First-principles data

formula, symmetry, functional, net moment [μB/atom]
IrCoCuAl, F-43m, vdW-DF, 0.27